Nb5Ru in C2/m by r2SCAN => Nb–neighbour distance averaged over the 8 closest atoms 2.819 Å